First-principles data

Formula; Symmetry; Case; Functional; Remark; Result
hexagonal TiNbGaC; P63mc, hexagonal; neutral interstitial Ga (Ga_{i}), 32-atom supercell; vdW-DF2; -; density of states within about 0.4 eV of the Fermi level 0.393 states/eV per atom
rhombohedral Hf2PSe; R3m, rhombohedral; As substituting for P (As_{P}), 14.3% As-doped; SCAN+rVV10; -; density of states within about 0.4 eV of the Fermi level 0.545 states/eV per atom
HfTiInN; P-3m1; Nb substituting for Ti, 1 in 8; DFT (r2SCAN); -; density of states within about 0.4 eV of the Fermi level 0.424 states/eV per atom
orthorhombic ordered Hf0.5Zr0.5Ge; Pmc21, orthorhombic; Ga substituting for Ge (Ga_{Ge}) (next to 2 Ge, 4 Hf and 3 Zr), 1 of 16 replaced; HSE12s; -; density of states within about 0.4 eV of the Fermi level 0.263 states/eV per atom
orthorhombic Ta2Rh5Ni; Pbam, orthorhombic; neutral Rh-site vacancy (V_{Rh}) (site 3 of 3), 32-atom supercell; DFT (r2SCAN); -; density of states within about 0.4 eV of the Fermi level 0.631 states/eV per atom
YSi3; I4/mmm; -; MS-B86bl; -; density of states within about 0.4 eV of the Fermi level 0.352 states/eV per atom
Ag5Cu2; R-3m; -; GAM; -; density of states within about 0.4 eV of the Fermi level 0.279 states/eV per atom
triclinic ordered HfS0.25SeTe0.75; P1, triclinic; -; optB88-vdW; -; density of states within about 0.4 eV of the Fermi level 0.195 states/eV per atom
monoclinic PdCo7Si2Ge2; Pm, monoclinic; neutral B interstitial (B_{i}), 24-atom supercell; hybrid DFT (HSE06); -; "density of states within about 0.4 eV of the Fermi level 0.253 states/eV per atom; spin polarisation near the Fermi level -1.04 %; net spin moment of the cell 13.15 μB; largest spin moment on one atom 1.622 μB"
CrHfAs2; P-3m1; Sc substituting for Hf, 1 in 8; DFT (r2SCAN); -; "density of states within about 0.4 eV of the Fermi level 0.430 states/eV per atom; net spin moment of the cell 0.000 μB; largest spin moment on one atom 3.152 μB"
cubic Cr23C6; Fm-3m, cubic; -; HISS; -; density of states within about 0.4 eV of the Fermi level 0.430 states/eV per atom
hexagonal Ti3Se4; P63/m, hexagonal; Ge substituting for Ti (Ge_{Ti}), 1 of 12 replaced; DFT (PBEsol); -; density of states within about 0.4 eV of the Fermi level 0.609 states/eV per atom
tetragonal Hf3Si2; P4/mbm, tetragonal; Au substituting for Hf (Au_{Hf}) (4-fold site), 1 of 24 replaced; hybrid DFT (HSE06); -; density of states within about 0.4 eV of the Fermi level 0.458 states/eV per atom
tetragonal barium iron tantalate; P4/mmm, tetragonal; neutral O-site vacancy (V_{O}) (next to 1 Fe and 1 Ta), 30-atom supercell; DFT (PBEsol); not the ground state; "density of states within about 0.4 eV of the Fermi level 0.228 states/eV per atom; spin polarisation near the Fermi level -61.18 %; net spin moment of the cell 10.73 μB; largest spin moment on one atom 3.346 μB"
orthorhombic PtCoRh4Al6; Amm2, orthorhombic; -; DFT (PBEsol); -; "density of states within about 0.4 eV of the Fermi level 0.355 states/eV per atom; energy of mixing from PtCo5Al6 and PtRh5Al6 in the Cmmm structure 9.028 meV/atom"
orthorhombic MgHf3N; Cmcm, orthorhombic; As substituting for N (As_{N}), 25% As-doped; r2SCAN+SOC; -; density of states within about 0.4 eV of the Fermi level 0.520 states/eV per atom
trigonal MnCoGe; P31m, trigonal; neutral Co-site vacancy (V_{Co}), 27-atom supercell; vdW-DF2; -; "density of states within about 0.4 eV of the Fermi level 0.746 states/eV per atom; spin polarisation near the Fermi level -18.90 %; net spin moment of the cell 31.65 μB; largest spin moment on one atom 2.990 μB"
monoclinic W2Co3Pt4; C2/m, monoclinic; -; hybrid DFT (HSE06); doubtful: the cell isn't fully relaxed; "density of states within about 0.4 eV of the Fermi level 0.399 states/eV per atom; spin polarisation near the Fermi level 9.90 %; largest spin moment on one atom 2.244 μB"
Lu2Ni2In; P4/mbm; Ga substituting for In, 1 in 6; DFT (PBEsol); -; density of states within about 0.4 eV of the Fermi level 0.680 states/eV per atom
mitrofanovite Pt3Te4; -; Pd substituting for Pt (Pd_{Pt}) (next to 6 Te), 16.7% Pd-doped; HSE06+D3(BJ); -; density of states within about 0.4 eV of the Fermi level 0.264 states/eV per atom
tetragonal Cu6GaO8; I4/mmm, tetragonal; Ni substituting for Cu (Ni_{Cu}), 1 of 12 replaced; hybrid DFT (HSE06); -; density of states within about 0.4 eV of the Fermi level 0.323 states/eV per atom
tetragonal Ba2CuO2F2; I4/mmm, tetragonal; neutral Cu-site vacancy (V_{Cu}), 35-atom supercell; DFT (r2SCAN); -; density of states within about 0.4 eV of the Fermi level 0.123 states/eV per atom
TiAl3-type Pd3In; I4/mmm; Tl substituting for In, 1 in 8; HISS; -; density of states within about 0.4 eV of the Fermi level 0.254 states/eV per atom
1T-zirconium(IV) telluride; P-3m1, trigonal; Pd substituting for Zr (Pd_{Zr}), 1 of 9 replaced; HISS+SOC; -; density of states within about 0.4 eV of the Fermi level 0.211 states/eV per atom